{"compound": "Pb4SnS3TeSe", "space_group": "Imm2", "method": "DFT-HSE06", "remark": "doubtful: the cells may differ in a second way, such as a distortion that only some of them made, so their differences needn't come from the stated change", "theoretical band gap [eV]": 0.60}